Simulation summary

An In atom (neighbours O at 2.07, 2.12, 2.15 and 2.28 Å; H at 1.89 Å; nearest metal Ga at 3.14 Å; 1.89 Å from the defect) at interstitial H (charge -1; as H on metal; nearest metals In at 1.9 Å, In at 2.0 Å, Ga at 3.2 Å, Ga at 3.3 Å and Ga at 3.4 Å) in glassy InGaZnO4 was studied in LAK ΔSCF on r2SCAN geometries (remark: not checked against measurements; a learned potential made the glass; usually not the lowest form at this charge; includes a lasting rearrangement of the glass; without the cell's charged background, about 0.2 eV higher per unit of positive charge), where its In 3d core-level binding energy shift relative to the In average in the defect-free film equals 0.23 eV.